Simulation summary

1. Ti3Ir2NiAl3 (P-62m), +4.5% biaxial strain in the (0001) plane: hybrid DFT (HSE06) (remark: without LO-TO splitting) highest phonon wavenumber at q = 0 (without LO–TO splitting) 328 1/cm